DFT results

NbN (Cmcm) by WC → N(E) within ~0.4 eV of E_F 0.321 states/eV per atom
C2H8ClNOSi (P-1) by HSE06+D3(BJ) → ΔH_f -0.34 eV atom⁻¹